DFT results

gallium phosphide GaP, Hᵢ-Si_Ga associate, charge +1, spin 1/2, about C3v symmetry, nucleus: Si with 1 H at 1.63 Å and 3 P at 2.24 Å, part of the defect, 3.25 Å from the atom with the most spin; PBEsol on HSE06 geometries (remark: this charge is never the stable one; the isotropic part lacks core polarization); ²⁹Si a_iso -256 MHz; ²⁹Si anisotropic hyperfine parameter b (with A∥ = a + 2b) -37.3 MHz